DFT results

At the DFT-LDA level, the (001) surface of rutile-type CrO₂ (7.2 Å thick layer) (remark: doubtful: it includes the strain energy of another functional's geometry) shows a γ_surf of 2.29 J/m^2.